| crystal | symmetry | system | measured | theory | remark | result |
|---|---|---|---|---|---|---|
| WMoN | I41md, #109 | - | - | LAK | - | density of states within about 0.2 eV of the Fermi level 0.563 states/eV per atom |
| CuBi2TiO6 | P4mm, #99 | - | - | PBE+D3(BJ) | - | density of states within about 0.2 eV of the Fermi level 0.280 states/eV per atom; spin polarisation near the Fermi level -98.92 %; largest spin moment on one atom 0.604 μB |
| Cu2TlSe2 | I4/mmm, #139 | (100) plane strained biaxially by +1.2% | - | DFT-PBE | - | density of states within about 0.2 eV of the Fermi level 0.483 states/eV per atom; energy relative to the unstrained cell 1.050 meV/atom; mean in-plane stress, positive in tension 0.694 GPa |
| NiPd5Ge2Si | Pm, #6 | - | - | LAK | - | density of states within about 0.2 eV of the Fermi level 0.230 states/eV per atom |
| manganese gallium nitride | Pm-3m, #221 | +1.6% biaxial strain parallel to (001), zero out-of-plane strain | unstrained Mn3GaN (cubic, Pm-3m): ordered moment 2.34 μB (for Mn, 4.2 K) | DFT-PBEsol | - | density of states within about 0.2 eV of the Fermi level 0.713 states/eV per atom; spin polarisation near the Fermi level -29.76 %; largest spin moment on one atom 1.048 μB; energy relative to the unstrained cell 10.07 meV/atom; mean in-plane stress, positive in tension 9.442 GPa |
| Ru2Ni | P4/nmm, #129 | +2% biaxial strain parallel to (100), zero out-of-plane strain | - | vdW-DF | - | density of states within about 0.2 eV of the Fermi level 1.366 states/eV per atom |
| SiTeH2 | P4/mmm, #123 | - | - | SCAN | - | density of states within about 0.2 eV of the Fermi level 0.322 states/eV per atom |
| rock-salt hafnium mononitride | - | (111) plane strained biaxially by +2.4% | - | DFT-PBE | - | density of states within about 0.2 eV of the Fermi level 0.304 states/eV per atom; mean Fermi velocity 10.68 10⁵ m/s; mean in-plane stress, positive in tension 10.03 GPa |
| CuCo2GaO4 | C2/m | +2.4% biaxial strain in the (100) plane, other dimensions held | - | DFT (LDA) | - | density of states within about 0.2 eV of the Fermi level 0.312 states/eV per atom; energy relative to the unstrained cell 12.83 meV/atom; mean in-plane stress, positive in tension 8.820 GPa |
| HfZrN2 | P-6m2 | -3% biaxial strain in the (11-20) plane | - | DFT-PBE | - | density of states within about 0.2 eV of the Fermi level 0.233 states/eV per atom; mean in-plane stress, positive in tension -18.65 GPa |
| TiTaRu2 | P4/mmm, #123 | pressurized to 2 GPa | - | DFT-PBEsol | - | density of states within about 0.2 eV of the Fermi level 0.761 states/eV per atom; mean Fermi velocity 3.186 10⁵ m/s |
| PtCuAsS2 | Cmc21, #36 | -2.4% [010] uniaxial strain | - | optB88-vdW | doubtful | density of states within about 0.2 eV of the Fermi level 0.087 states/eV per atom |